DFT results

CsCuFe2Se3S in Imm2; r²SCAN; net spin moment 0.0 μ_B/atom
RuTa2O7 in Pnna; r2SCAN+rVV10; net spin moment 0.0 μ_B/atom
Cr5O12 in R-3; r2SCAN+U; net spin moment 0.0 μ_B/atom
Co2SiO4 in I-42d; HSE06; net spin moment 0.0 μ_B/atom
Si2Bi2Se in P2_1/m; r2SCAN+rVV10; net spin moment 0.0 μ_B/atom
WNi3P5 in P2_1/m; r2SCAN+rVV10; net spin moment 0.0 μ_B/atom
Ta4Si in P42/m; r²SCAN; net spin moment 0.0 μ_B/atom
ZnScO2 in P-4m2; r²SCAN; net spin moment 0.0 μ_B/atom
Fe13Sn3 in Pm-3m; r²SCAN; net spin moment 2.1 μ_B/atom
Co2TeO6 in P-31m; r2SCAN+rVV10; net spin moment 0.0 μ_B/atom
ScAlCO in P63mc; r²SCAN; net spin moment 0.0 μ_B/atom
Zn3InGaN4 in Pca2_1; r²SCAN; net spin moment 0.0 μ_B/atom
Y2AgCuO4 in R-3m; r²SCAN; net spin moment 0.0 μ_B/atom
Hg2CdO2 in R-3m; r²SCAN; net spin moment 0.0 μ_B/atom
SiAs2Se7 in P1; r2SCAN+rVV10; net spin moment 0.0 μ_B/atom
C3Sb4 in R-3m; r2SCAN+rVV10; net spin moment 0.0 μ_B/atom
SrMgIn2O5 in P-6m2; r²SCAN; net spin moment 0.0 μ_B/atom
La5Al12 in C2/m; r²SCAN; net spin moment 0.0 μ_B/atom
Ca2Cu3Mn3Ti2Tc6O24 in P2; r2SCAN+U; net spin moment 0.2 μ_B/atom
Pd2AuGaO5 in P2_1/m; r²SCAN; net spin moment 0.0 μ_B/atom
KIn3 in I-4m2; r²SCAN; net spin moment 0.0 μ_B/atom
La3YO6 in R-3; r²SCAN; net spin moment 0.0 μ_B/atom
Ta4N in P2_1/c; r²SCAN; net spin moment 0.0 μ_B/atom
BaNb2Co2As4 in Imma; r2SCAN+rVV10; net spin moment 0.0 μ_B/atom